Computed values

* In₂BP₃ (space group I4̄m2), under biaxial strain of -1% in the (001) plane: DFT (PBEsol) V/N 19.8 Å³ per atom
* La₂YCu₃O₆ (space group C2/m): SevenNet-0+D3(BJ) (machine-learned potential) G_VRH 22.04 GPa, polycrystalline Young's modulus (Hill) 61.87 GPa, highest Gamma-point phonon wavenumber of the calculated cell 690.5 cm^-1, excess enthalpy over a mechanical mixture of R3̄m LaCuO₂ and R3̄m YCuO₂ 8.307 meV/atom, Poisson's ratio (Hill) 0.403, longitudinal sound velocity vl (polycrystalline) 5.067 km/s
* LiRuPdIn (space group F-43m): WC calculated energy band gap 0.00 eV
* NbMo₄ (space group P1̄): PET-MAD-S 1.6 (machine-learned potential) highest Gamma-point phonon wavenumber of the calculated cell 226.2 cm^-1
* SrNiGe2 (space group R-3m): r²SCAN+rVV10 (remark: doubtful: it includes the strain energy of another functional's geometry) E_f -0.55 eV/atom
* Ta₂MoN₃ (space group R32): AM05 V/N 10.4 Å³ per atom
* Ta₄Nb₄MnFe (space group Cmmm): PBEsol+DMFT highest long-lived on-site d-electron moment in the paramagnetic (PM) phase 0.471 μ_B, maximum instantaneous local moment of a d shell 1.881 μ_B, QP mass enhancement 1.220
* InGaPSb (space group Pmm2): r2SCAN meta-GGA longest center-to-vertex distance in the Ga coordination polyhedron 2.626 Å
* Sn₂Zn₂SSe₃ (space group R3m): HISS+SOC V/N 29.0 Å³ per atom
* FeNiCu₂ (space group I4̄m2): WC magnetic moment per atom 0.86 μ_B/atom
* ZrTiWSi₆ (space group P2): r2SCAN meta-GGA a 4.775 Å, b lattice parameter 6.585 Å, c 4.778 Å, crystal density 6.233 g/cm^3, ⟨dNN⟩ 2.552 Å, lattice parameter β (conventional cell) 119.4 °
* CsKPdC2 (space group P3m1): HSE06 hybrid DFT calculated minimum vertical band gap 2.506 eV
* SrBaO₂ (space group I4₁/amd): DD-r²SCANH calculated energy band gap 4.74 eV
* SnGe5N8 (space group F-43m), +0.8% biaxial strain in the (001) plane: r²SCAN+SOC V/N 10.6 Å³ per atom
* Ag₁₀PtAu (space group Fmmm), under biaxial strain of -1.5% in the (100) plane: HSEsol V/N 16.4 Å³ per atom
* ScPS2Se2 (space group C2): PET-OMat-S+D3(BJ) (machine-learned potential) (remark: without LO-TO splitting) highest optical phonon frequency at Γ 551 cm^-1
* Ba₂Cu (space group I4/mmm), lattice fixed to that of Ba₂Ag: HSE06 hybrid DFT softest optical mode frequency at q = 0 (negative if unstable) 43.16 cm^-1
* Cu4Zn2Si2Se5S3 (space group P1): PET-OMat-S (machine-learned potential) E_f -0.46 eV/atom
* SnMgSe₂ (space group P6₃mc), uniaxially strained by +0.8% along [11̄00]: r²SCAN+rVV10 a 4.135 Å, c 15.34 Å, crystal density 4.429 g/cm^3, ⟨dNN⟩ 2.632 Å, smallest first-neighbour distance of magnesium 2.540 Å, longest center-to-vertex distance in the Mg coordination polyhedron 2.640 Å
* CoNi₃Cu₂ (space group P3m1): MACE-MPA-0 (machine-learned potential) elastic stiffness c44 67.68 GPa, Poisson's ratio (Hill) 0.303, longitudinal sound velocity vl (polycrystalline) 5.745 km/s, transverse wave speed cT in a polycrystalline solid 3.053 km/s, Debye temperature from elastic constants 453.0 K
* TiVC (space group P4/nmm): DFT (PBEsol) softest optical mode frequency at q = 0 (negative if unstable) 171.4 cm^-1
* Cd₂Be₂S₃Se (space group R3m), uniaxially strained by -0.5% along [11̄00]: r2SCAN meta-GGA εs 9.1
* chalcopyrite BeGeAs₂: r²SCAN0 calculated energy band gap 2.12 eV
* Pt₃Rh (space group P6₃/mmc): DFT (PBEsol) V/N 14.7 Å³ per atom
* Hg₄SnS₄Te (space group R3m): HSE06 hybrid DFT V/N 22.8 Å³ per atom
* AgAuSn (space group I4mm): DFT (PBEsol) K0 101 GPa
* MgCdSSe (space group P3m1), under biaxial strain of -1.5% in the (0001) plane: DFT (PBEsol) softest optical mode frequency at q = 0 (negative if unstable) 52.05 cm^-1, average κL at 300 K 7.384 W m⁻¹ K⁻¹, phonon thermal conductivity perpendicular to the c-axis at 300 K 8.098 W m⁻¹ K⁻¹, lattice thermal conductivity in the c direction at 300 K 5.957 W m⁻¹ K⁻¹, orientation-averaged phonon thermal conductivity at 300 K for isotopically pure material 7.587 W m⁻¹ K⁻¹
* SrPtO₃ (space group Cmcm): DFT (PBEsol) calculated minimum vertical band gap 0.998 eV
* CoMnB (space group Fmmm): SevenNet-0 (machine-learned potential) highest Gamma-point phonon wavenumber of the calculated cell 550.5 cm^-1
* Sc₃ZrAs₂ (space group P4̄m2), lattice fixed to that of Sc₃ZrSb₂: HSE06 hybrid DFT calculated energy band gap 0.00 eV
* fluorite ceria, (001)-plane biaxial strain: -2.4%, cell clamped out of plane: r2SCAN meta-GGA strain energy per atom 25.59 meV/atom, mean in-plane stress (negative in compression) -12.55 GPa
* InSc₃N₂As₂ (space group P3m1): r2SCAN meta-GGA V/N 20.5 Å³ per atom